DFT results

* Nd3Au3Sb4 (No. 220): r2SCAN+rVV10 shear modulus of elasticity 45.1 GPa, elastic modulus (E) 115 GPa, ν 0.28, ρ 9.95 g/cm3, B 87.0 GPa, elastic anisotropy index Aᵁ 0.01
* Li5Tl2 (R-3m): DFT-r2SCAN shear modulus of elasticity 16.7 GPa, elastic modulus (E) 41.3 GPa, ν 0.24, ρ 5.68 g/cm3, B 26.3 GPa, elastic anisotropy index Aᵁ 3.9
* Ni12Sn3As (No. 123): DFT-r2SCAN shear modulus of elasticity 85.4 GPa, elastic modulus (E) 223 GPa, ν 0.31, ρ 9.66 g/cm3, B 191 GPa, elastic anisotropy index Aᵁ 0.22
* Nb6VSn (No. 200): DFT-r2SCAN shear modulus of elasticity 81.3 GPa, elastic modulus (E) 211 GPa, ν 0.29, ρ 8.41 g/cm3, B 171 GPa, elastic anisotropy index Aᵁ 0.18
* Ni6RuCu (No. 123): DFT-r2SCAN shear modulus of elasticity 91.7 GPa, elastic modulus (E) 240 GPa, ν 0.31, ρ 9.62 g/cm3, B 212 GPa, elastic anisotropy index Aᵁ 1.1
* ZnSeO4 (No. 82): DFT-r2SCAN shear modulus of elasticity 7.7 GPa, elastic modulus (E) 20.1 GPa, ν 0.31, ρ 3.45 g/cm3, B 17.4 GPa, elastic anisotropy index Aᵁ 1.9
* KBiSe2 (R-3m): r2SCAN+rVV10 shear modulus of elasticity 22.9 GPa, elastic modulus (E) 57.4 GPa, ν 0.25, ρ 5.63 g/cm3, B 38.3 GPa, elastic anisotropy index Aᵁ 1.3
* Hf4C2BiTe (No. 187): DFT-r2SCAN shear modulus of elasticity 76.1 GPa, elastic modulus (E) 194 GPa, ν 0.27, ρ 12.5 g/cm3, B 144 GPa, elastic anisotropy index Aᵁ 0.26